First-principles data

[DFT-r2SCAN] Fe6AlSi(111) surface in P4/mmm: work function = 4.34 eV
[r2SCAN+rVV10] Y2Rh2IrAuHg2(101) surface in Pmmm: work function = 3.94 eV
[DFT-r2SCAN] ZrRh4Ir(111) surface in Cmmm: work function = 4.36 eV
[DFT-r2SCAN] MnCoRhSi(110) surface in F-43m: work function = 4.63 eV
[DFT-r2SCAN] Be13Si3B6C2(100) surface in I-43m: work function = 4.87 eV
[DFT-r2SCAN] Ti2VGa in Fm-3m, (331) surface: work function = 3.79 eV
[DFT-r2SCAN] Fe6CoRh2(112) surface in I4/mmm: work function = 4.48 eV
[DFT-PBEsol] Fe4GaS8(210) surface in F-43m, without spin polarization: work function = 5.28 eV